DFT results

| Compound | Case | Method | Harmonic vibrational frequency (64-site supercell) [cm^-1] |
|---|---|---|---|
| silicon (Si) | C–H complex (C_{Si}–H_{i}), charge +1, C3v symmetry, local vibrational mode: the highest of 4, mainly a stretch of C-H | RPBE at r2SCAN's lattice | 2697 |